- a-InGaZnO4 obtained at a quenching rate of 270 K ps⁻¹, O atom (of a hydroxyl; neighbours In at 2.15 Å (which has 5 O), Zn at 2.30 Å (5 O), In at 2.42 Å (5 O); H at 0.974 Å; 0.97 Å from the defect) at interstitial H (charge +1; as a hydroxyl; nearest metals Zn at 2.6 Å, In at 2.6 Å, In at 2.7 Å, Zn at 2.9 Å and Ga at 3.2 Å): r2SCAN with a full core hole (remark: such values missed their lab check; a learned potential made the glass; includes a lasting rearrangement of the glass) shift in the O K-edge absorption threshold with respect to the same atom without the defect 1.61 eV, E_centroid(with defect) − E_centroid(without defect) for the same atom's O K-edge absorption 0.61 eV
- amorphous In-Zn oxide (In:Zn = 1:2), O atom (of a hydroxyl; neighbours Zn at 1.99 Å (which has 4 O), Zn at 2.13 Å (4 O), In at 2.29 Å (6 O); H at 0.989 Å; 0.99 Å from the defect) at interstitial H (charge +1; as a hydroxyl; nearest metals Zn at 2.5 Å, Zn at 2.5 Å, In at 2.7 Å, In at 2.9 Å and Zn at 3.1 Å): r2SCAN with half a core hole (remark: such values missed their lab check; a learned potential made the glass; includes a lasting rearrangement of the glass) shift in the O K-edge absorption threshold with respect to the same atom without the defect 1.94 eV, E_centroid(with defect) − E_centroid(without defect) for the same atom's O K-edge absorption 1.67 eV